Formula & Space group & Case & Theory & Remark & Result \\
\hline
amorphous In-Ga-Zn oxide (In:Ga:Zn = 2:1:1) & - & In atom (bonded to 4 O and 1 H; to 5 O without the defect; 2.07 Å from the defect) at an O vacancy holding one H (charge -1; as H on metal; the missing O was bonded to 3 In and 1 Ga; nearest metals In at 1.8 Å, In at 2.4 Å, Ga at 2.6 Å, In at 3.5 Å and In at 3.6 Å) & LAK on r²SCAN geometries & such values missed their lab check, which had only other elements; a learned potential made the glass; it may ionize in a larger cell; metals trap two of the electrons, and in HSE06 such forms are almost never as stable as charge +1; includes a lasting rearrangement of the glass; the sign means little, as η is near 1 & ¹¹⁵In C_Q -307 MHz \\
a-Al$_{2}$O$_{3}$ slab with 7.2 surface OH per nm² & - & reaction [C8H17S]* + MoO2Cl2 → Cl* + [C8H17S]MoO2Cl at a full inhibitor layer of 1-octanethiol (bound by OctSH + OH* → C8H17S* + H2O; 4.5 per nm²), less one molecule per cell,, 1.11 nm² surface unit cell & HSE06-D3(BJ)//r²SCAN+rVV10 & not checked against measurements; from a constrained structure, not a true saddle; one patch of a glass that a learned potential made; the slab has a lower form; the true top may be higher & E$_{TS}$ relative to the separated reactants -0.69 eV; activation barrier relative to the adsorbed state 0.64 eV \\
a-InZnO (In:Zn = 1:1) & - & Zn atom (bonded to 4 O at 1.89 to 2.05 Å), defect-free quenched configuration #4 & r²SCAN with semicore states & such values missed their lab check; a learned potential made the glass & nuclear quadrupole coupling constant C_Q of ⁶⁷Zn 28.2 MHz \\
gaseous Ti(C5Me5)(OMe)2⁻ & - & singlet, anion of: dimethoxo(pentamethylcyclopentadienyl)titanium & PBE0-D3(BJ)//ωB97X-D3(BJ) & a ground state's spin is unsure; more diffuse functions might bind the anion more; the ion is at best metastable & E(triplet) − E(singlet) -0.03 eV \\
substitutional S on Al sites at the Σ3 (112)[1-10] STGB in CsCl-structured NiAl & - & solute coverage of 1.24 nm⁻² & DFT (r2SCAN) & - & minimum S-Ni distance 2.21 angstrom; minimum S-Al distance 2.62 angstrom; normal expansion relative to the clean grain boundary -0.01 angstrom \\
cluster of 4 Mo atoms on TiN(111) where the next N layer is replaced in full by F & - & - & r²SCAN+rVV10 & an idealized termination; this method missed its lab check; reactions weren't searched for, so a lower one may exist & energy of the configuration with broken surface bonds relative to the lowest-energy intact one -4.46 eV \\
the gas-phase dissociative ionization e⁻ + BH2(vinyl) → BH(vinyl) + H⁺ + 2 e⁻ & - & - & r²SCAN-D4//ωB97X-D3(BJ) & not checked against measurements & thermochemical threshold E$_{th}$(0 K) 17.67 eV \\
Cu & Fm-3m & W on Cu's site at the extrinsic stacking fault on (111) & PBEsol on r²SCAN geometries & not checked against measurements & E$_{seg}$ at the site nearest the fault plane, negative for binding -0.002 eV; segregation energy at the lowest-energy site near the fault (negative = bound) -0.009 eV \\
bond scission of adsorbed WCl$_{3}$ that gives WCl$_{2}$* and Cl* on tungsten (110) & - & - & harmonic transition-state theory on RPBE//rev-vdW-DF2 & the barrier may be far too high, as the path may not begin at the reactant's lowest pose; further bonds break past the saddle & 200 °C forward rate constant, log10(k/s⁻¹) 5.0; 300 °C forward rate constant, log10(k/s⁻¹) 6.4; 400 °C forward rate constant, log10(k/s⁻¹) 7.3; 300 °C reverse rate constant per site at unit coverages, log10(k/s⁻¹) 0.6 \\
the gas-phase reaction ZrEt → Zr + Et & - & - & CCSD(T)//PBE0-D3(BJ) & not checked against measurements; a ground state's spin is unsure; spin-orbit coupling is treated only roughly & enthalpy of bond dissociation at 298 K 227.0 kJ mol⁻¹ \\
polar orthorhombic ZrO$_{2}$ (space group 29) with cation-site Sb at 12.5% and compensating O vacancies on 3.12% of the O sublattice & - & fully relaxed Zr$_{28}$Sb$_{4}$O$_{62}$ supercell, one special quasi-random structure & r²SCAN+rVV10 & not checked against measurements & cell length a 5.341 angstrom; lattice constant b 5.091 angstrom; unit-cell parameter c 5.112 angstrom \\
gaseous Ir(OH)2 & - & name: dihydroxoiridium & ωB97M-V//ωB97X-D3(BJ) & a ground state's spin is unsure; spin-contaminated & electronic energy difference E(quartet) − E(doublet) 0.00 eV \\
bond cleavage in gaseous TaF$_{2}$⁻ yielding TaF⁻ and a neutral F atom & - & - & ωB97M-V//ωB97X-D3(BJ) & not checked against measurements; a ground state's spin is unsure & dissociation energy (T = 0 K) 7.35 eV \\
alpha-quartz SiO$_{2}$ & - & lithium atom occupying a silicon lattice site & DD-RSH-CAM & not converged with the cell's size; the host's gap may be too wide & ε(+3/+2) − E$_{v}$ 3.31 eV; E$_{c}$ − ε(+3/+2) 7.61 eV \\
bimolecular gas-phase exchange Rh(CH$_{2}$CHCH$_{2}$)$_{3}$ + SiH(CH$_{3}$)$_{3}$ → RhH(CH$_{2}$CHCH$_{2}$)$_{2}$ + Si(CH$_{2}$CHCH$_{2}$)(CH$_{3}$)$_{3}$ & - & - & ωB97X-D3(BJ) & - & activation entropy at 298 K and 1 bar relative to the separated reactants on the singlet surface -187.5 J/(mol K); change in zero-point energy on going from the free reactants to the singlet transition state 5.8 kJ mol⁻¹ \\
Al-doped Σ5 (210)[001] symmetric tilt grain boundary in fcc Ir & - & solute coverage of 1.21 nm⁻² & DFT (PBEsol) & the same calculation in r2SCAN missed its lab check & ΔE$_{seg}$ of the lowest-energy segregation site vs. the most stable bulk Ir site (negative = favourable) -0.46 eV \\
orthorhombic Hf$_{0.5}$Zr$_{0.5}$O$_{2}$(100) film on an amorphous Al$_{2}$O$_{3}$ substrate & - & O atom (bonded to 3 Al at 1.75 to 2.01 Å; 2.0 Å into the amorphous Al2O3 from the interface) in a stack & r²SCAN ΔSCF on HSE06 geometries & atoms' shifts narrowly missed their lab check; one small model of the interface; the alloy is an ordered stand-in; includes this model's interface dipole & shift in oxygen 1s binding energy from the average for atoms inside the orthorhombic-phase Hf$_{0.5}$Zr$_{0.5}$O$_{2}$ 0.37 eV \\
the reaction H2* + I* → HI* + H* on Al-terminated γ-TiAl(110) & - & - & r²SCAN+rVV10//rev-vdW-DF2 & the same calculation in rev-vdW-DF2 missed its lab check; probably too high; only an estimate, as no saddle converged; the slab's lower magnetic state isn't used & activation energy relative to the separately adsorbed reactants 1.63 eV \\
H interstitial in amorphous In-Ga-Zn-O (In:Ga:Zn = 1:4:1) & - & sample average, E$_{F}$ set to the CBM, μ = ½E(H$_{2}$) & HSE06 (relaxed in HSE06) & a learned potential made the glass; the activation energy is too high, to judge by measurements & ΔE$_{f}$(min) + ΔE$_{m}$(long-range) for charge state +1 0.80 eV \\
SiC & P63mc & Ga on Si's site at the double Shockley stacking fault (6,2) on (0001), 4H polytype, Zhdanov numbers counted towards the Si face, charge -1, relative to its hexagonal site in the bulk on the polar fault's lower-energy side & r²SCAN (VASP) & not checked against measurements; uncertain by about 0.01 eV from the potential step across the fault & relative energy of the site in a cubic-stacked layer 0.9 Å from the fault centre towards the anion-terminated face 0.213 eV; E$_{seg}$ (cubic stacking, 1.6 Å from the fault midplane toward the cation face) 0.147 eV; relative energy of the site in a cubic-stacked layer 3.5 Å from the fault centre towards the anion-terminated face 0.276 eV; E$_{seg}$ (cubic stacking, 4.1 Å from the fault midplane toward the cation face) 0.079 eV; E$_{seg}$ (cubic stacking, 14.2 Å from the fault midplane toward the cation face) 0.055 eV \\
monoclinic ZrO$_{2}$ & - & vacant oxygen site, charge +1, spin 1/2, on the O site with 3 Zr at a mean 2.09 Å, about C1 symmetry, nucleus: Zr with 6 O at 2.04 to 2.26 Å, with the most spin & DD-PBE0 on HSE06 geometries & not checked against measurements & C$_{Q}$(⁹¹Zr) -53.8 MHz \\
chlorine transfer from adsorbed Al(CH$_{3}$CH(CH$_{2}$)CH$_{3}$)Cl to the Al-terminated Al$_{3}$Ti(110) surface leaving adsorbed Al(CH$_{3}$CH(CH$_{2}$)CH$_{3}$) & - & - & rev-vdW-DF2 & - & TS Al···Cl distance (bond cleavage) 3.29 angstrom; imaginary frequency of the transition state (magnitude, rigid slab) 48 1/cm; Q$_{ads}$^TS (Bader, net) -0.84 e; ΔZPE‡ (forward) 0.00 eV \\
amorphous HfO$_{2}$ with 6.7 F/nm² & - & ligand transfer F* + SOCl2 → Cl* + SOFCl, which hands Cl to a top Hf atom (originally bonded to 5 F and 1 O), surface unit cell of 1.19 nm² & r²SCAN+rVV10 & this method missed its lab check on barriers; a higher saddle may lie on the way; a lower path may exist; one patch of a glass that a learned potential made; the barrier may be largely the molecule's release from another site; the surface is metastable, as it has a lower form & E$_{a}$ from the adsorbed state 1.26 eV; transition state energy with respect to the separated reactants 0.32 eV; transition-state energy relative to the adsorbed products 0.42 eV; overall barrier including desorption (largest rise from any state to a later one) 1.26 eV \\
solid Co(C14H20Si2) (C14H20Si2 has SMILES C[Si](C)(c1ccc[cH-]1)[Si](C)(C)[c-]1cccc1) & - & crystal type: molecular, space group: P21, formula units per primitive cell: 2 & r²SCAN-D4//rev-vdW-DF2 & the same calculation in rev-vdW-DF2 missed its lab check on differences between like compounds & ΔE$_{sub}$ (static, no vibrations) 102.3 kJ mol⁻¹; sublimation enthalpy at 298 K, estimated as the static lattice energy magnitude minus 2RT 97.4 kJ mol⁻¹; D4 dispersion contribution to the static sublimation energy 67.1 kJ mol⁻¹ \\
bare MgO(100) & - & reaction Mg(CF3COO)* + CF3COOH(g) → Mg(CF3COO)2* + H* (on O) at a top Mg atom (originally bonded to 5 O), 1.41 nm² cell & ωB97M-V//r²SCAN+rVV10 & not checked against measurements; a state may be metastable & ligand-uptake reaction energy -1.11 eV \\
gaseous MgCl(OMe) & - & name: chloro(methoxo)magnesium & PBE0-D3(BJ)//ωB97X-D3(BJ) & not checked against measurements & vertical IP 9.74 eV; IP_ad 9.32 eV; EA_vert 0.29 eV; adiabatic EA 0.82 eV; anion VDE 1.68 eV \\
Ca1 Ir1 Sn2 & No. 63 & r2SCAN-optimized geometry with lattice parameters a < c < b & DFT (r2SCAN) & - & ρ₀λ product along a (constant mean free path approximation) 15.5 ×10⁻¹⁶ Ω m²; ρ₀λ product along b (constant mean free path approximation) 29.9 ×10⁻¹⁶ Ω m²; ρ₀λ product along c (constant mean free path approximation) 19.7 ×10⁻¹⁶ Ω m²; constant-mean-free-path ρλ (harmonic mean over the three principal axes) 20.2 ×10⁻¹⁶ Ω m² \\
Ga1 N1 & - & arsenic atom occupying a nitrogen lattice site paired with an arsenic atom occupying a nitrogen lattice site, lowest-energy structure taken separately for each charge & hybrid DFT (HSE06) & not checked against measurements & ε(+2/+1) − E$_{v}$ 1.17 eV; ∂(ε(+2/+1) − E$_{VBM}$)/∂P 6 meV/GPa; rate of change with pressure of E$_{C}$ − E$_{T}$ for the (+2/+1) level 32 meV/GPa \\
amorphous mixed oxide of indium, gallium and zinc in the atomic proportions 3:1:2 & - & O atom (bonded to 2 In and 1 Ga; 3.31 Å from the defect) at an O vacancy holding one H (charge +1; as H on metal; the missing O was bonded to 1 In and 3 Zn; nearest metals Zn at 2.0 Å, In at 2.1 Å, Zn at 2.4 Å, Zn at 2.5 Å and Zn at 3.4 Å) & DFT (r2SCAN) & not checked against measurements; a learned potential made the glass; without the cell's charged background, about 0.2 eV higher per unit of positive charge; with the core hole its sign may differ & initial-state O 1s binding energy relative to the average for oxygen in the defect-free film 0.10 eV; O 1s binding energy shift in the initial-state approximation, relative to the same atom without the defect 0.06 eV \\
amorphous In-Ga-Zn oxide (In:Ga:Zn = 1:1:2) & - & In atom (bonded to 6 O; 3.74 Å from the defect) at an O vacancy holding two H (charge 0; as two H on metals; the missing O was bonded to 1 In, 1 Ga and 2 Zn; nearest metals In at 1.9 Å, Zn at 2.4 Å, Zn at 2.4 Å, Ga at 2.7 Å and Zn at 3.4 Å) & DFT (r2SCAN) & not checked against measurements; a learned potential made the glass; includes a lasting rearrangement of the glass; with the core hole its sign may differ & initial-state In 1s binding energy relative to the average for indium in the defect-free film 0.06 eV; In 1s binding energy shift in the initial-state approximation, relative to the same atom without the defect 0.03 eV \\
clean Ru(0001) surface & - & reaction Ru(chd)(CO)3 → C9H7O3Ru* + H* (by C-H scission; Ru(chd)(CO)3 = tricarbonyl(1,3-cyclohexadiene)ruthenium) at a full inhibitor layer of acetic acid (bound by AcOH → C2H3O2* + ½ H2; 7.6 per nm²), less one molecule per cell,, 1.57 nm² surface unit cell & optB88-vdW//r²SCAN+rVV10 & not checked against measurements & E$_{TS}$ relative to the separated reactants 1.25 eV; activation barrier relative to the adsorbed state 1.88 eV; transition-state energy difference between the inhibited and uninhibited surfaces (inhibited − uninhibited, each at its best site) 3.39 eV \\
Si$_{0.5}$Ge$_{0.5}$(100)-(2×1), with one H on each dimer atom & - & etch step (*Ge)Ge(OH)3 + H2O(g) + H2O(g) → *GeH + Ge(OH)4(g) + H2O(g) (H2O breaking the last Ge-Ge back bond, with a second H2O as the proton's relay; once the site has reacted with 2 H2O), surface unit cell of 1.22 nm² & transition-state theory on HSE06-D3(BJ)//r²SCAN+rVV10 & r2SCAN+rVV10 missed its lab check on barriers; a higher saddle may lie on the way; a lower path may exist; one random arrangement of the alloy & log10(k/s⁻¹) from the adsorbed state at 25 °C -17.7; log10(k/s⁻¹) from the adsorbed state at 250 °C -5.2; log10(k/s⁻¹) from the adsorbed state at 600 °C 1.5 \\